| Formula | Space group | System | Method | Remark | Result |
|---|---|---|---|---|---|
| C9H7AgBF4N7 (100) surface | P21/m, #11 | terminated by 2 H, with 2 H, 2 C (out of C4N2), 2 C, 2 C, 3 N, 2 H, C2N2 (out of C4N2), F and F beneath, from the bulk band edges | HSE | - | ionization energy 5.5 eV |
| hexagonal WSi2 | P6222 | - | r2SCAN with HSE06 band edges | only lower bounds | Fermi-level limit for hole doping measured upward from the top of the valence band -2.07 eV; n-type doping limit below the CBM 0.39 eV |
| EuAg5 (10-11) surface | P6/mmm, #191 | terminated by half a plane of Ag, with Ag and EuAg2 beneath | r²SCAN | - | scalar surface stress ½ Tr f (positive if tensile) 0.5 N/m |
| Ag2InGaS4 (101) surface | I-4, #82 | Ag-terminated, with S and Ag beneath, from the bulk band edges | HSE | - | ionization energy 6.2 eV |
| B82-Zr2Al | - | isolated Mn impurity | r²SCAN | it replaces Al; with a chemical potential of -1.16 eV for the replaced atom | impurity solution energy relative to its pure element 0.29 eV |
| Ba2Zr7O16 (0001) surface | R-3, #148 | terminated by 3 O, with 3 Zr beneath | r²SCAN | - | filled surface-state level above Ev 0.94 eV; scalar surface stress ½ Tr f (positive if tensile) 3.8 N/m |
| Cu2ScGaO4 | P-3m1, #164 | erbium-for-copper substitution | r2SCAN with HSE06 band edges | further charges may be stable; 4f levels left out | (2+/+) CTL above the VBM 2.29 eV; (2+/+) CTL below the CBM 0.23 eV; (+/0) CTL above the VBM 2.46 eV; (+/0) CTL below the CBM 0.06 eV |
| Ca2ZrTiSi2O10 | P-1, #2 | Al_Ti | r2SCAN with HSE06 band edges | - | unpaired electron count at charge +1 0.00; unpaired electron count at charge 0 1; unpaired electron count at charge -1 0.00 |
| CaFe4O6 (001) surface | Cmcm, #63 | O-terminated, with Fe beneath, from the bulk band edges | HSE | - | EA 4.0 eV |
| Ag6W3O8(TeO3)4 | C2/c, #15 | V_Te, Wyckoff site 8f, x = 0.23, y = 0.37, z = 0.65 | r2SCAN with HSE06 band edges | - | (+/0) CTL above the VBM 0.61 eV; (+/0) CTL below the CBM 3.28 eV; (0/−) CTL above the VBM 0.66 eV; (0/−) CTL below the CBM 3.22 eV; (3−/4−) CTL above the VBM 1.42 eV; (3−/4−) CTL below the CBM 2.47 eV |
| ordered Cd0.8Zn0.2Se | R3m, #160 | V_Zn, in the growth regime where the defect forms most readily | r2SCAN+rVV10 with HSE06 band edges | - | ΔHf (EF = E_VBM + Eg/2) 1.39 eV |
| 4H-SnS2 | P63mc | P on S's site, site 2a at 0 0 0.12, in the growth that favours it most | r2SCAN+rVV10 with HSE06 band edges | further charges may be stable | formation energy in the +3 charge state with the Fermi level at the valence band maximum -1.71 eV; formation energy in the +2 charge state with the Fermi level at the valence band maximum -0.41 eV; formation energy in the +1 charge state with the Fermi level at the valence band maximum 0.76 eV; formation energy in the 0 charge state with the Fermi level at the valence band maximum 1.85 eV; formation energy in the -1 charge state with the Fermi level at the valence band maximum 3.05 eV |